Relaxed structures from a DFT study of Au on Si's site in SiC (F-43m)

They can include metastable forms and reference structures, such as a clean host or a free molecule. Learned potentials proposed many of the starting structures, and made any amorphous part.

A periodic cell (AuC128Si127, charge -1, net moment 2 μB), relaxed in DD-r2SCAN (15.3% exact exchange):
256
Lattice="-8.6887 8.6887 8.6887 8.6887 -8.6887 8.6887 8.6887 8.6887 -8.6887" pbc="T T T"
Au 8.655 8.658 -8.654
Si 8.66 6.495 -6.496
Si 6.495 8.66 -6.496
C 7.598 5.393 -5.393
C 5.393 7.599 -5.393
C 9.771 7.599 -5.43
C 7.598 9.771 -5.43
Si 8.687 8.687 -4.351
Si 4.342 4.342 -4.342
Si 8.685 4.329 -4.329
Si 6.509 6.509 -4.341
Si 10.856 6.518 -4.347
Si 4.329 8.685 -4.33
Si 6.517 10.856 -4.347
C 3.258 3.259 -3.259
C 11.943 3.26 -3.26
C 5.425 5.426 -3.25
C 9.775 5.428 -3.256
C 7.601 7.601 -3.259
C 5.427 9.775 -3.256
C 3.26 11.944 -3.26
C 7.603 3.245 -3.245
C 3.245 7.604 -3.245
Si 4.348 2.174 -2.173
Si 8.689 2.166 -2.166
Si 13.031 2.175 -2.174
Si 2.173 4.349 -2.173
Si 6.517 4.342 -2.17
Si 10.859 4.346 -2.172
Si 4.342 6.518 -2.17
Si 8.688 6.517 -2.175
Si 2.166 8.689 -2.166
Si 6.516 8.688 -2.175
Si 4.345 10.86 -2.172
Si 2.174 13.031 -2.174
C 3.268 1.092 -1.092
C 7.602 1.083 -1.082
C 11.948 1.086 -1.086
C 1.092 3.269 -1.092
C 5.434 3.261 -1.085
C 9.775 3.257 -1.084
C 3.26 5.435 -1.085
C 7.604 5.431 -1.086
C 1.082 7.603 -1.082
C 5.431 7.605 -1.086
C 3.257 9.776 -1.084
C 1.086 11.948 -1.086
Si 4.34 0.002 -0.002
Si 8.689 0 0.001
Si 13.039 -0.002 0.002
Si 2.195 2.196 -0.006
Si 6.514 2.172 0.001
Si 10.863 2.171 0
Si 0.002 4.341 -0.002
Si 8.689 4.345 0
Si 4.357 4.358 0.001
Si 2.171 6.515 0.001
Si 6.521 6.522 0
Si -0.001 8.689 0.001
Si 4.344 8.689 0
Si 2.171 10.864 0
Si -0.002 13.039 0.002
C 3.261 -1.087 1.087
C 7.601 -1.084 1.084
C 11.947 -1.088 1.088
C 5.429 1.087 1.087
C 9.775 1.085 1.085
C 14.117 1.083 1.09
C -1.087 3.262 1.087
C 3.287 3.288 1.084
C 7.602 3.258 1.086
C 11.946 3.259 1.087
C 1.086 5.43 1.087
C 5.441 5.441 1.086
C 9.774 5.431 1.087
C -1.084 7.602 1.084
C 3.258 7.603 1.086
C 7.605 7.605 1.087
C 1.084 9.776 1.085
C 5.431 9.774 1.087
C -1.088 11.947 1.088
C 3.258 11.946 1.087
C 1.082 14.117 1.09
C 1.233 1.234 1.199
Si 4.343 -2.171 2.171
Si 8.689 -2.167 2.167
Si 13.029 -2.18 2.179
Si 2.184 0.002 2.184
Si 6.514 0.001 2.171
Si 10.863 0 2.172
Si 0.001 2.185 2.185
Si 4.345 2.178 2.173
Si 8.689 2.169 2.169
Si 13.035 2.168 2.171
Si -2.172 4.343 2.171
Si 2.178 4.346 2.173
Si 6.518 4.347 2.172
Si 10.861 4.343 2.171
Si 0 6.515 2.172
Si 4.347 6.518 2.172
Si 8.689 6.517 2.174
Si -2.168 8.689 2.168
Si 2.169 8.689 2.169
Si 6.517 8.69 2.174
Si -0.001 10.864 2.172
Si 4.342 10.862 2.171
Si -2.18 13.029 2.179
Si 2.167 13.035 2.171
C 7.603 -3.248 3.248
C -3.249 7.603 3.248
C 3.257 -3.258 3.258
C 11.938 -3.263 3.263
C 5.431 -1.085 3.259
C 9.774 -1.084 3.257
C 3.277 1.089 3.277
C 7.602 1.086 3.258
C 11.944 1.086 3.261
C -3.258 3.257 3.258
C 1.089 3.278 3.277
C 5.434 3.261 3.261
C 9.774 3.253 3.252
C -1.086 5.432 3.259
C 3.261 5.435 3.261
C 7.603 5.43 3.258
C 1.085 7.602 3.258
C 5.43 7.603 3.258
C -1.085 9.775 3.258
C 3.252 9.774 3.253
C -3.263 11.939 3.263
C 1.086 11.944 3.261
Si 4.342 -4.342 4.342
Si 8.688 -4.331 4.332
Si 6.516 -2.17 4.342
Si 10.859 -2.171 4.347
Si 8.688 0.001 4.344
Si 2.174 2.175 4.346
Si 6.517 2.173 4.346
Si 10.86 2.171 4.343
Si -4.343 4.342 4.342
Si 4.346 4.346 4.347
Si 8.689 4.337 4.337
Si -2.171 6.517 4.342
Si 2.173 6.518 4.346
Si 6.517 6.518 4.346
Si -4.332 8.688 4.332
Si 0 8.689 4.345
Si 4.336 8.69 4.338
Si -2.172 10.859 4.347
Si 2.171 10.861 4.343
Si 4.351 0.001 4.352
Si 0 4.352 4.352
C 7.604 -5.402 5.402
C 5.428 -3.254 5.428
C 9.774 -3.254 5.428
C 3.258 -1.087 5.431
C 7.603 -1.086 5.431
C 1.085 1.086 5.429
C 5.436 1.085 5.436
C 9.773 1.087 5.432
C -1.087 3.259 5.431
C 3.26 3.26 5.434
C 7.601 3.258 5.43
C -3.255 5.428 5.428
C 1.085 5.437 5.436
C 5.431 5.431 5.432
C 9.777 5.411 5.411
C -5.403 7.605 5.403
C -1.086 7.603 5.431
C 3.257 7.602 5.43
C 7.602 7.602 5.428
C -3.255 9.774 5.428
C 1.087 9.773 5.432
C 5.411 9.778 5.411
Si 8.695 -6.493 6.495
Si 6.516 -4.343 6.511
Si 4.342 -2.171 6.516
Si 8.688 -2.173 6.517
Si 2.17 0 6.514
Si 6.519 0 6.52
Si -0.001 2.171 6.514
Si 4.345 2.172 6.517
Si 8.688 2.175 6.518
Si -2.172 4.343 6.516
Si 2.171 4.346 6.517
Si 6.517 4.346 6.521
Si -4.343 6.516 6.511
Si 0 6.52 6.52
Si 4.346 6.518 6.521
Si 8.688 6.503 6.505
Si -6.495 8.696 6.495
Si -2.174 8.688 6.517
Si 2.175 8.689 6.518
Si 6.503 8.689 6.505
C 7.488 -7.455 7.457
C -7.457 7.487 7.457
C 5.411 -5.411 7.6
C 3.252 -3.252 7.603
C 7.602 -3.259 7.602
C 1.084 -1.085 7.602
C 5.43 -1.086 7.603
C -1.085 1.085 7.602
C 3.256 1.084 7.602
C 7.603 1.087 7.604
C -3.253 3.253 7.603
C 1.084 3.257 7.602
C 5.427 3.255 7.602
C -5.411 5.411 7.6
C -1.087 5.431 7.603
C 3.255 5.428 7.602
C 7.598 5.428 7.606
C -3.259 7.602 7.602
C 1.086 7.604 7.604
C 5.428 7.598 7.606
Si 6.503 -6.503 8.688
Si 4.336 -4.337 8.688
Si 2.169 -2.169 8.688
Si 6.517 -2.174 8.688
Si -0.001 0 8.688
Si 4.344 0 8.688
Si -2.17 2.169 8.688
Si 2.166 2.166 8.688
Si 6.516 2.175 8.689
Si -4.337 4.337 8.688
Si 0 4.344 8.688
Si 4.329 4.329 8.692
Si -6.504 6.503 8.689
Si -2.175 6.517 8.688
Si 2.175 6.517 8.689
Si 6.494 6.494 8.716
C 5.429 -3.257 9.774
C 3.257 -1.086 9.775
C 1.082 1.083 9.775
C 5.431 1.086 9.773
C 3.245 3.245 9.774
C -1.086 3.258 9.775
C -3.258 5.43 9.774
C 1.086 5.431 9.773
C 5.392 5.392 9.778
C 7.438 7.436 9.937
Si 4.346 -2.172 10.859
Si 2.171 0 10.863
Si -0.001 2.172 10.863
Si 4.341 2.17 10.86
Si -2.173 4.347 10.859
Si 2.17 4.342 10.86
C 3.261 -3.26 11.943
C 1.086 -1.086 11.948
C -1.087 1.087 11.948
C 3.26 1.086 11.943
C -3.261 3.261 11.943
C 1.085 3.261 11.943
Si 2.177 -2.172 13.032
Si 0.001 0.002 13.038
Si -2.173 2.178 13.032
Si 2.173 2.174 13.029
C 1.091 1.092 14.11

A periodic cell (AuC128Si127, net moment 3 μB), relaxed in r2SCAN:
256
Lattice="-8.7134 8.7134 8.7134 8.7134 -8.7134 8.7134 8.7134 8.7134 -8.7134" pbc="T T T"
C 7.484 7.485 -7.484
Si 8.717 6.508 -6.508
Si 6.507 8.718 -6.508
C 7.619 5.423 -5.422
C 5.422 7.62 -5.422
Si 4.355 4.356 -4.356
Si 6.53 6.531 -4.35
Si 8.713 4.345 -4.345
Si 4.344 8.714 -4.345
C 3.267 3.268 -3.267
C 7.623 3.26 -3.26
C 11.976 3.27 -3.269
C 5.442 5.443 -3.263
C 9.801 5.445 -3.265
C 3.259 7.625 -3.26
C 7.623 7.624 -3.268
C 5.443 9.803 -3.265
C 3.269 11.977 -3.27
Si 4.359 2.18 -2.18
Si 8.713 2.175 -2.174
Si 13.063 2.182 -2.181
Si 2.179 4.361 -2.18
Si 6.535 4.356 -2.177
Si 10.889 4.358 -2.177
Si 4.354 6.536 -2.177
Si 8.712 6.535 -2.178
Si 2.173 8.714 -2.174
Si 6.534 8.713 -2.178
Si 4.357 10.89 -2.177
Si 2.181 13.064 -2.182
C 3.271 1.091 -1.091
C 7.622 1.087 -1.087
C 11.98 1.09 -1.089
C 1.09 3.272 -1.091
C 5.447 3.269 -1.089
C 9.802 3.267 -1.088
C 3.268 5.448 -1.089
C 7.624 5.447 -1.089
C 1.086 7.624 -1.087
C 5.445 7.625 -1.089
C 3.266 9.803 -1.088
C 1.088 11.981 -1.089
Au -0.001 0 0
Si 4.356 0 0
Si 8.712 0 0
Si 13.068 0 0.001
Si 2.204 2.205 -0.004
Si 6.534 2.178 0.001
Si 10.891 2.178 0
Si -0.001 4.357 0
Si 4.367 4.368 -0.001
Si 8.712 4.357 0.001
Si 2.177 6.535 0
Si 6.538 6.539 0
Si -0.001 8.713 0
Si 4.355 8.713 0
Si 2.177 10.892 0
Si -0.001 13.07 0
C 3.271 -1.091 1.092
C 7.623 -1.087 1.088
C 11.98 -1.09 1.09
C 5.444 1.09 1.09
C 9.802 1.087 1.088
C 14.154 1.091 1.092
C -1.092 3.272 1.092
C 3.289 3.291 1.094
C 7.623 3.267 1.089
C 11.978 3.269 1.09
C 1.088 5.445 1.09
C 9.8 5.447 1.09
C 5.452 5.453 1.089
C -1.089 7.624 1.088
C 3.266 7.624 1.089
C 7.625 7.626 1.09
C 1.086 9.803 1.088
C 5.445 9.802 1.09
C -1.091 11.981 1.09
C 3.268 11.979 1.09
C 1.09 14.155 1.092
C 1.227 1.229 1.229
Si 4.36 -2.18 2.181
Si 8.713 -2.175 2.175
Si 13.063 -2.182 2.182
Si 2.204 -0.005 2.205
Si 6.534 0 2.179
Si 10.891 0 2.179
Si -0.006 2.205 2.205
Si 4.361 2.182 2.182
Si 8.712 2.175 2.175
Si 13.065 2.18 2.181
Si -2.181 4.361 2.181
Si 2.181 4.363 2.182
Si 6.535 4.358 2.178
Si 10.889 4.356 2.178
Si -0.001 6.535 2.179
Si 4.357 6.536 2.178
Si 8.712 6.535 2.179
Si -2.176 8.714 2.175
Si 2.173 8.713 2.175
Si 6.534 8.713 2.179
Si -0.001 10.892 2.179
Si 4.354 10.891 2.177
Si -2.183 13.064 2.182
Si 2.179 13.066 2.181
C 3.267 -3.268 3.268
C 7.623 -3.26 3.261
C 11.976 -3.27 3.27
C 1.09 -1.091 3.272
C 5.447 -1.089 3.269
C 9.802 -1.088 3.267
C -1.092 1.091 3.272
C 3.289 1.093 3.291
C 7.623 1.088 3.267
C 11.978 1.089 3.269
C -3.269 3.268 3.268
C 1.092 3.291 3.291
C 5.449 3.27 3.27
C 9.801 3.26 3.261
C -1.09 5.448 3.269
C 7.623 5.444 3.266
C 3.269 5.45 3.27
C -3.262 7.625 3.261
C 1.087 7.624 3.267
C 5.443 7.624 3.266
C -1.089 9.803 3.267
C 3.259 9.802 3.261
C -3.271 11.977 3.27
C 1.088 11.979 3.269
Si 8.713 -4.345 4.346
Si 8.711 4.345 4.346
Si -4.346 8.714 4.346
Si 4.344 8.712 4.346
Si 4.355 -4.356 4.357
Si 2.179 -2.18 4.361
Si 6.535 -2.177 4.356
Si 10.889 -2.177 4.358
Si -0.001 0 4.358
Si 4.367 -0.001 4.369
Si 8.712 0 4.357
Si -2.181 2.18 4.361
Si 2.181 2.182 4.363
Si 6.535 2.177 4.358
Si 10.889 2.177 4.356
Si -4.357 4.356 4.356
Si -0.002 4.368 4.369
Si 4.356 4.357 4.358
Si -2.178 6.536 4.356
Si 2.176 6.536 4.358
Si 6.532 6.533 4.353
Si -0.001 8.713 4.357
Si -2.178 10.89 4.358
Si 2.176 10.891 4.356
C 7.619 -5.423 5.423
C 5.442 -3.263 5.444
C 9.801 -3.265 5.445
C 3.268 -1.089 5.449
C 7.624 -1.089 5.447
C 1.088 1.09 5.446
C 9.8 1.089 5.447
C -1.09 3.269 5.449
C 7.623 3.265 5.445
C -3.265 5.443 5.444
C 5.444 5.446 5.446
C 9.805 5.423 5.423
C -5.424 7.62 5.423
C -1.091 7.625 5.447
C 3.264 7.624 5.445
C 7.621 7.622 5.442
C -3.267 9.803 5.445
C 1.088 9.802 5.447
C 5.422 9.807 5.423
C 5.452 1.089 5.453
C 3.269 3.27 5.451
C 1.088 5.453 5.453
Si 8.717 -6.508 6.509
Si 6.53 -4.351 6.532
Si 4.354 -2.177 6.537
Si 8.712 -2.179 6.536
Si 2.177 0 6.535
Si 6.538 0 6.539
Si -0.001 2.178 6.535
Si 4.357 2.177 6.537
Si 8.712 2.179 6.536
Si -2.178 4.356 6.537
Si 2.176 4.358 6.537
Si 6.532 4.353 6.534
Si -4.352 6.531 6.532
Si -0.002 6.539 6.539
Si 4.352 6.533 6.534
Si 8.707 6.508 6.509
Si -6.51 8.718 6.509
Si -2.18 8.713 6.536
Si 2.177 8.713 6.536
Si 6.507 8.709 6.509
C 7.484 -7.485 7.485
C -7.486 7.485 7.485
C 5.422 -5.423 7.621
C 3.259 -3.26 7.625
C 7.623 -3.268 7.624
C 1.086 -1.087 7.624
C 5.445 -1.089 7.626
C -1.089 1.087 7.624
C 3.266 1.088 7.625
C 7.625 1.09 7.626
C -3.262 3.26 7.625
C 1.087 3.267 7.625
C 5.443 3.265 7.625
C -5.424 5.423 7.621
C -1.091 5.447 7.626
C 3.264 5.445 7.625
C 7.621 5.441 7.623
C -3.269 7.624 7.624
C 1.089 7.626 7.626
C 5.44 7.622 7.623
Si 6.507 -6.508 8.719
Si 4.344 -4.345 8.715
Si 2.173 -2.175 8.714
Si 6.534 -2.179 8.714
Si -0.001 0 8.714
Si 4.356 0 8.714
Si -2.176 2.175 8.714
Si 2.173 2.175 8.713
Si 6.534 2.179 8.714
Si -4.346 4.345 8.715
Si 4.344 4.345 8.713
Si -0.001 4.357 8.714
Si -6.51 6.508 8.719
Si -2.18 6.535 8.714
Si 2.178 6.535 8.714
Si 6.507 6.508 8.709
C 5.443 -3.265 9.803
C 3.266 -1.088 9.803
C 1.086 1.087 9.804
C 5.445 1.089 9.802
C -1.089 3.267 9.803
C 3.259 3.26 9.803
C -3.267 5.445 9.803
C 1.088 5.447 9.802
C 5.422 5.423 9.807
Si 4.357 -2.177 10.891
Si 2.177 0 10.893
Si -0.001 2.178 10.893
Si 4.354 2.177 10.891
Si -2.178 4.358 10.891
Si 2.176 4.356 10.891
C 3.269 -3.27 11.977
C 1.088 -1.09 11.982
C -1.091 1.09 11.982
C 3.268 1.089 11.979
C -3.271 3.27 11.977
C 1.088 3.269 11.979
Si 2.181 -2.182 13.065
Si -0.001 0 13.07
Si -2.183 2.182 13.065
Si 2.179 2.18 13.067
C 1.09 1.091 14.155

A periodic cell (AuC128Si127, charge -1, net moment 2 μB), relaxed in r2SCAN:
256
Lattice="-8.7134 8.7134 8.7134 8.7134 -8.7134 8.7134 8.7134 8.7134 -8.7134" pbc="T T T"
Si 4.354 4.354 -4.355
Si 6.529 6.53 -4.356
Si 8.71 4.347 -4.348
C 3.268 3.268 -3.266
C 7.625 3.259 -3.26
C 11.976 3.27 -3.27
C 5.442 5.443 -3.263
C 9.802 5.446 -3.27
C 3.258 7.625 -3.26
C 7.623 7.624 -3.272
C 5.446 9.803 -3.27
C 3.269 11.977 -3.27
Si 4.36 2.18 -2.177
Si 8.713 2.175 -2.175
Si 13.066 2.18 -2.181
Si 2.18 4.361 -2.177
Si 6.536 4.356 -2.178
Si 10.889 4.36 -2.18
Si 4.356 6.537 -2.178
Si 8.713 6.537 -2.184
Si 2.174 8.713 -2.175
Si 6.536 8.713 -2.184
Si 4.359 10.89 -2.18
Si 2.18 13.067 -2.181
C 3.279 1.098 -1.089
C 7.624 1.087 -1.087
C 11.979 1.09 -1.089
C 1.097 3.28 -1.089
C 5.452 3.273 -1.089
C 9.802 3.268 -1.089
C 7.627 5.449 -1.091
C 3.272 5.452 -1.089
C 1.087 7.624 -1.087
C 5.448 7.627 -1.091
C 3.268 9.803 -1.089
C 1.089 11.98 -1.089
Si 4.354 0.003 0
Si 8.713 0 0.001
Si 2.211 2.211 0.009
Si 6.533 2.18 0.001
Si 10.892 2.179 0
Si 0.002 4.355 0
Si 4.376 4.377 0.002
Si 8.713 4.358 0
Si 2.179 6.534 0.001
Si 6.542 6.543 -0.001
Si -0.001 8.713 0.001
Si 4.358 8.714 0
Si 2.178 10.893 0
Au -0.001 0 0.058
C 3.273 -1.088 1.091
C 7.623 -1.088 1.088
C 11.979 -1.092 1.09
C 5.447 1.091 1.09
C 9.802 1.088 1.088
C 14.152 1.088 1.091
C -1.089 3.274 1.091
C 3.31 3.31 1.088
C 7.624 3.269 1.089
C 11.978 3.269 1.09
C 1.091 5.447 1.09
C 9.801 5.448 1.09
C 5.461 5.462 1.089
C -1.089 7.624 1.088
C 3.268 7.625 1.089
C 7.628 7.628 1.091
C 1.087 9.803 1.088
C 5.447 9.802 1.09
C 3.269 11.978 1.09
C 1.088 14.153 1.091
C 1.258 1.258 1.207
Si 4.356 -2.176 2.177
Si 8.713 -2.176 2.175
Si 2.196 0.02 2.185
Si 6.533 0.001 2.178
Si 10.893 -0.001 2.178
Si 15.229 -0.021 2.185
Si 0.02 2.196 2.185
Si 4.36 2.189 2.18
Si 8.713 2.176 2.175
Si 13.069 2.176 2.177
Si -2.177 4.357 2.177
Si 2.188 4.361 2.18
Si 6.538 4.361 2.179
Si 10.891 4.356 2.178
Si 0 6.533 2.178
Si 4.361 6.538 2.179
Si 8.714 6.537 2.182
Si -2.176 8.713 2.175
Si 2.175 8.713 2.175
Si 6.536 8.714 2.182
Si -0.002 10.893 2.178
Si 4.355 10.891 2.178
Si 2.175 13.07 2.177
Si -0.021 15.23 2.185
C 7.624 -3.261 3.262
C 11.973 -3.273 3.271
C 1.087 -1.087 3.257
C 5.448 -1.089 3.269
C 9.802 -1.088 3.267
C 14.13 -1.095 3.292
C -1.088 1.087 3.257
C 3.295 1.094 3.292
C 7.624 1.088 3.267
C 11.978 1.089 3.269
C 1.094 3.295 3.292
C 5.453 3.272 3.271
C 9.801 3.261 3.262
C -1.09 5.448 3.269
C 7.625 5.446 3.268
C 3.272 5.453 3.271
C -3.262 7.625 3.261
C 1.088 7.624 3.267
C 5.446 7.625 3.268
C -1.089 9.802 3.267
C 3.26 9.802 3.262
C 1.088 11.978 3.269
C -1.095 14.131 3.292
Si 8.712 -4.348 4.35
Si 2.173 -2.174 4.348
Si -0.001 0 4.344
Si -2.174 2.173 4.348
Si 8.713 4.348 4.35
Si -4.348 8.713 4.35
Si 4.347 8.714 4.35
Si 4.354 -4.355 4.355
Si 6.535 -2.177 4.355
Si 10.889 -2.178 4.358
Si 4.366 0.003 4.365
Si 8.713 0 4.357
Si 13.06 -0.003 4.365
Si 2.183 2.183 4.357
Si 6.536 2.178 4.358
Si 10.891 2.177 4.355
Si -4.355 4.354 4.355
Si 0.002 4.366 4.365
Si 4.358 4.359 4.359
Si -2.178 6.535 4.355
Si 2.178 6.537 4.358
Si 6.535 6.535 4.36
Si -0.001 8.713 4.357
Si -2.179 10.89 4.358
Si 2.176 10.891 4.355
C 7.623 -5.425 5.428
C 5.443 -3.264 5.444
C 9.802 -3.264 5.445
C 3.266 -1.089 5.444
C 7.625 -1.089 5.447
C 1.089 1.089 5.441
C 9.801 1.089 5.447
C -1.09 3.267 5.444
C 7.623 3.264 5.445
C -3.264 5.443 5.444
C 5.445 5.445 5.448
C 9.802 5.424 5.428
C -5.425 7.624 5.428
C -1.09 7.625 5.447
C 3.263 7.624 5.445
C 7.621 7.622 5.449
C -3.265 9.803 5.445
C 1.089 9.802 5.447
C 5.424 9.803 5.428
C 5.454 1.088 5.454
C 3.27 3.27 5.45
C 1.087 5.454 5.453
Si 8.719 -6.517 6.53
Si 6.532 -4.354 6.533
Si 4.353 -2.177 6.533
Si 8.713 -2.18 6.536
Si 2.176 0 6.53
Si 6.538 0 6.539
Si -0.001 2.176 6.53
Si 4.356 2.176 6.535
Si 8.713 2.179 6.536
Si -2.177 4.353 6.533
Si 2.176 4.357 6.535
Si 6.532 4.352 6.537
Si -4.354 6.533 6.533
Si -0.001 6.538 6.539
Si 4.352 6.533 6.537
Si 8.706 6.516 6.53
Si -6.517 8.72 6.529
Si -2.18 8.713 6.536
Si 2.179 8.713 6.536
Si 6.516 8.707 6.53
C 7.488 -7.488 7.491
C -7.489 7.488 7.49
C 5.423 -5.424 7.622
C 3.259 -3.26 7.624
C 7.623 -3.267 7.624
C 1.086 -1.087 7.622
C 5.444 -1.09 7.625
C -1.088 1.087 7.622
C 3.264 1.086 7.623
C 7.625 1.089 7.627
C -3.261 3.26 7.624
C 1.086 3.264 7.623
C 5.44 3.261 7.624
C -5.424 5.423 7.622
C -1.09 5.445 7.625
C 3.26 5.441 7.624
C 7.615 5.434 7.625
C -3.267 7.623 7.624
C 1.088 7.626 7.627
C 5.433 7.615 7.625
Si 6.516 -6.517 8.718
Si 4.346 -4.347 8.714
Si 2.173 -2.174 8.713
Si 6.534 -2.18 8.713
Si -0.001 0 8.713
Si 4.354 0 8.713
Si -2.175 2.174 8.713
Si 2.17 2.17 8.713
Si 6.533 2.179 8.714
Si -4.347 4.346 8.714
Si 4.336 4.337 8.715
Si -0.001 4.355 8.713
Si 8.71 4.358 8.713
Si -6.517 6.516 8.718
Si -2.18 6.535 8.713
Si 2.179 6.534 8.714
Si 6.501 6.502 8.723
Si 4.358 8.71 8.713
C 5.443 -3.265 9.803
C 3.265 -1.088 9.804
C 1.084 1.085 9.804
C 5.444 1.088 9.802
C -1.089 3.265 9.804
C 3.251 3.251 9.802
C 7.621 3.266 9.804
C -3.266 5.444 9.803
C 1.088 5.444 9.802
C 5.402 5.403 9.801
C 7.454 7.455 9.921
Si 4.357 -2.178 10.892
Si 2.176 -0.001 10.896
Si -0.002 2.176 10.896
Si 4.351 2.175 10.893
Si -2.178 4.357 10.892
Si 2.174 4.352 10.893
Si 6.524 4.352 10.893
Si 4.352 6.525 10.893
C 5.446 -5.446 11.979
C 3.268 -3.269 11.979
C 1.088 -1.089 11.986
C -1.09 1.089 11.986
C 3.266 1.088 11.982
C -3.27 3.269 11.979
C 1.087 3.267 11.982
C 5.44 3.26 11.985
C -5.447 5.446 11.979
Si 2.18 -2.181 13.072
Si -0.001 0 13.08
Si -2.181 2.18 13.072
Si 2.177 2.178 13.073
C 1.091 1.091 14.162
